Computed values

r2SCAN+D3(BJ)-ATM predicts that TlNbO4 (space group Pnc2) has a hole mass (harmonic mean over directions) of 1.847 m_e.
TASK predicts that LiScAuGa (space group #216) has a hole mass (harmonic mean over directions) of 0.344 m_e.
DFT-r2SCAN predicts that GaAlPSb (space group #26) has a hole mass (harmonic mean over directions) of 0.247 m_e.
DFT (LDA) gives CaSr<sub>2</sub>As<sub>2</sub> (space group #164) a hole mass (harmonic mean over directions) of 0.246 m_e, a shear modulus (Hill average) of 18.16 GPa, a Young's modulus (Hill average) of 47.84 GPa, an elastic constant C11 of 70.41 GPa and an elastic constant C12 of 40.32 GPa.
DFT-r2SCAN gives HfHgS<sub>2</sub> (space group #166) (remark: doubtful: the gap is so narrow that the bands may be inverted) a hole mass (harmonic mean over directions) of 0.712 m_e.
DFT (LDA) predicts that Rb<sub>3</sub>NbSe<sub>4</sub> (space group #217) has a hole mass (harmonic mean over directions) of 1.092 m_e.
DFT (LDA) gives SrBi<sub>2</sub>S<sub>4</sub> (space group #63) (remark: doubtful) a hole mass (harmonic mean over directions) of 0.346 m_e.
mBEEF predicts that GaAl<sub>4</sub>N<sub>5</sub> (space group #44) (remark: doubtful) has a hole mass (harmonic mean over directions) of 0.903 m_e.